Calculated properties

According to RPBE//r2SCAN+rVV10, the reaction H2S(g) → SH* + H* (dissociative adsorption) at the two atoms of one dimer (bare Si and bare Si) on H-terminated Si(001)-(2×1) except at the reaction site (2.36 nm² cell) (remark: r2SCAN+rVV10 missed its lab check on barriers) has an activation energy from the adsorbed state of 0.06 eV, an apparent barrier referenced to separated reactants of -0.24 eV and a reverse activation energy from an intermediate of 1.94 eV.
At the RPBE//r2SCAN+rVV10 level, the reaction In-O-H* + HfCl4 → In-O-HfCl3* + HCl (next cycle's ligand exchange; following O-H* + InMe3 → O-InMe2* + CH4 and then O-InMe2* + H2O → O-InMe(OH)* + CH4 and then O-InMe(OH)* + H2O → O-In(OH)2* + CH4; the grafted In is bonded to one O and one OH of the surface) on α-cristobalite SiO2(101) with 4.9 single Si-OH groups per nm² (1.63 nm² cell) (remark: r2SCAN+rVV10 missed its lab check on barriers) shows an activation energy from the adsorbed state of 1.15 eV, an apparent barrier referenced to separated reactants of 0.46 eV, a backward barrier from the adsorbed products of 0.03 eV and an energetic span of the reaction path, desorption included (largest rise from any state to a later one) of 1.15 eV.